orthorhombic InN₃Sc₂ [Immm, no. 71], (001) surface, slab thickness = 19.2 Å by WC → electron affinity (EA) 3.0 eV
trigonal GeSi₂Sn [P3m1, no. 156], (11-20) surface, hydrogen-terminated film, 8.1 Å thick by PBEsol → electron affinity (EA) 3.4 eV
Ca2CuO3 [Immm], (010) surface, 7.6 Å film by revPBE → electron affinity (EA) 3.0 eV
Cl₄MgZn, copper substituting for zinc (Cu(Zn)) in a sheet, doped with 16.7% copper by PBE → electron affinity (EA) 6.8 eV
Sb₂SeTe₂, free-standing 2D crystal, in-plane strain εxx = εyy = +0.75% by LAK (remark: doubtful) → electron affinity (EA) 4.5 eV
alpha-MgNa₂Pb, (10-10) surface, slab thickness = 4.5 Å by PBE → electron affinity (EA) 2.5 eV
monoclinic SiSn [Cm, no. 8], (010) surface, hydrogen-terminated film, 4.2 Å thick by AM05 → electron affinity (EA) 2.9 eV
Ga4Te2SeS, sheet by PBE0@PBE (remark: doubtful) → electron affinity (EA) 3.4 eV
trigonal Ge₃Sn [P3m1, no. 156], (11-20) surface, hydrogen-terminated film, 6.2 Å thick by r2SCAN → electron affinity (EA) 3.1 eV
rhombohedral Sb₂Se₂SnTe₂ [R3m, no. 160], free-standing 2D crystal, thickness of 2 layers by r2SCAN+rVV10 (remark: doubtful) → electron affinity (EA) 5.1 eV
germanium selenide, free-standing 2D crystal by HSE06@PBE → electron affinity (EA) 3.2 eV
orthorhombic Cd₂SSe [Pmc2₁, no. 26], (010) surface, slab thickness = 7.3 Å by PBEsol+D3(BJ) → electron affinity (EA) 4.2 eV
rhombohedral B₄N₃P [R-3m, no. 166], free-standing 2D crystal, thickness of 2 layers by r2SCAN+D3(BJ) → electron affinity (EA) 2.9 eV
rhombohedral Cl₃Cr₂F₃ [R3, no. 146], free-standing 2D crystal, thickness of 2 layers by LDA+U (remark: doubtful) → electron affinity (EA) 5.1 eV
BiSSbTe₂, free-standing 2D crystal by HSE06 (remark: doubtful) → electron affinity (EA) 4.9 eV
trigonal zinc tin arsenide [P3m1, no. 156], (11-20) surface, slab thickness = 8.4 Å by LDA → electron affinity (EA) 4.4 eV
InAl2NP2 [P3m1], (11-20) surface, 7.5 Å film by PBE → electron affinity (EA) 4.1 eV
In2PBr [Pmn21], (100) surface, 8.3 Å film by PBEsol → electron affinity (EA) 4.5 eV
GaAl4As5 [Imm2], (100) surface, 8.0 Å film by PBEsol → electron affinity (EA) 4.2 eV
orthorhombic CCrS [Pmn2₁, no. 31], (100) surface, slab thickness = 4.3 Å by LDA (remark: doubtful: the cell's symmetry or starting geometry may have kept it from a lower structure) → electron affinity (EA) 4.1 eV
rhombohedral GaInSSe [R3m, no. 160], free-standing 2D crystal, thickness of 4 layers by PBE+D3(BJ) (remark: doubtful) → electron affinity (EA) 5.7 eV
HfTiO4 [Pmn21], (100) surface, 7.8 Å film by PBE → electron affinity (EA) 3.5 eV
monoclinic HfS₄Zr [C2/m, no. 12], free-standing 2D crystal, 1L nanosheet by LDA → electron affinity (EA) 5.6 eV
rhombohedral ClHLi₂ [R-3m, no. 166], (11-20) surface, slab thickness = 5.0 Å by PW91 → electron affinity (EA) 1.7 eV
rhombohedral BiSbSnTe₄ [R3m, no. 160], free-standing 2D crystal, thickness of 2 layers by LDA → electron affinity (EA) 4.5 eV
trigonal AlCu₂InO₄ [P-3m1, no. 164], (10-10) surface, slab thickness = 10.6 Å by r2SCAN+rVV10 → electron affinity (EA) 4.3 eV
monoclinic F₆SnZr [P2/c, no. 13], free-standing 2D crystal, 1L nanosheet by rev-vdW-DF2 → electron affinity (EA) 2.2 eV
orthorhombic IrPdSi₂ [Pmn2₁, no. 31], (100) surface, slab thickness = 7.0 Å by PBE → electron affinity (EA) 4.7 eV
trigonal ClFLi₂ [P3m1, no. 156], (11-20) surface, slab thickness = 7.1 Å by r2SCAN0+D4 → electron affinity (EA) 0.8 eV
trigonal Al₃As₂P [P3m1, no. 156], (11-20) surface, slab thickness = 4.0 Å by PBE+D3(BJ) → electron affinity (EA) 3.7 eV
monoclinic zirconium titanate [P2/c, no. 13], (010) surface, slab thickness = 11.0 Å by PBE → electron affinity (EA) 3.1 eV
tetragonal potassium tetrafluoroaluminate [I-4m2, no. 119], (100) surface, slab thickness = 7.3 Å by PBEsol → electron affinity (EA) 2.5 eV